Simulation summary

Formula & Space group & Case & Theory & Result \\
\hline
tetragonal Zn2Ag4Y & I4/mmm & - & DFT (PBEsol) & elastic constant C33 188.7 GPa; elastic constant C44 21.01 GPa; Γ-point frequency of the computational cell's topmost phonon branch 208.3 cm-1; Poisson's ratio (Voigt–Reuss–Hill average) 0.384; aggregate compressional wave velocity VP 3.935 km s⁻¹; polycrystalline transverse sound velocity 1.710 km s⁻¹ \\
InAl2Sb3 & Pmn21 & - & DFT (r2SCAN) & polycrystalline transverse sound velocity 2.472 km s⁻¹; Debye characteristic temperature from elastic data 259.6 K \\
orthorhombic AlAg & Pmma & - & DFT (PBEsol) & unit-cell parameter a 4.751 Å; b-axis lattice constant 2.819 Å; unit-cell parameter c 4.808 Å; mass density 6.953 g/cm³; avg. NN distance rNN 2.783 Å \\
hexagonal KIF2 & P63/mmc & - & DFT (r2SCAN) & volume per atom 25.8 A^3/atom \\
triclinic GaBr2I & P-1 & pressurized to 8 GPa & HSE06+D3 & calculated bandgap energy 3.09 eV \\
orthorhombic BeRbCl3 & Cmc21 & - & DFT (r2SCAN) & calculated smallest direct gap 6.165 eV \\
MgZnO2 & P-6m2 & +2.4% uniaxial strain along [1-100] & DFT (r2SCAN) & unit-cell parameter a 3.522 Å; unit-cell parameter c 4.255 Å; mass density 4.506 g/cm³; avg. NN distance rNN 2.014 Å; shortest Mg–X distance (X in the first shell) 2.013 Å; longest Mg bond length in the first coordination shell 2.128 Å \\
K3OBr & Pm-3m & - & DFT (PBEsol) & K0 22 GPa \\
RaNaSF & P4/nmm & - & HISS & elastic constant C13 29.47 GPa; elastic constant C33 58.35 GPa; elastic constant C44 23.72 GPa; Poisson's ratio (Voigt–Reuss–Hill average) 0.277; aggregate compressional wave velocity VP 3.670 km s⁻¹; polycrystalline transverse sound velocity 2.038 km s⁻¹ \\
tetragonal ZrSi3C4 & P-4m2 & - & DFT (PBEsol) & ΔHf -0.06 eV/atom \\
tetragonal Au2MoMg & P4/mmm & - & DFT (PBEsol) & ΔHf -0.11 eV/atom \\
tetragonal BiSr4TeSBr & I-4m2 & - & rVV10 & calculated smallest direct gap 0.972 eV \\
AlB2N3 & P3m1 & at 10 GPa & DFT (r2SCAN) & unit-cell parameter a 2.721 Å; unit-cell parameter c 6.703 Å; mass density 3.502 g/cm³; avg. NN distance rNN 1.579 Å; shortest B–X distance (X in the first shell) 1.510 Å; longest B bond length in the first coordination shell 1.656 Å \\
ScCoNiB2 & I-4m2 & on the lattice of YCoNiB2 & WC & density of electronic states g(E) within roughly 0.2 eV on either side of the Fermi level 0.473 states/eV per atom \\
tetragonal Ag4Ni & I4/m & - & WC & ΔHf 0.17 eV/atom \\
orthorhombic CoMnLa2Si6 & Amm2 & under biaxial strain of -0.75% in the (001) plane & DFT (r2SCAN) & unit-cell parameter a 5.883 Å; b-axis lattice constant 5.867 Å; unit-cell parameter c 9.801 Å; mass density 5.500 g/cm³; avg. NN distance rNN 2.426 Å; shortest Si–X distance (X in the first shell) 2.253 Å \\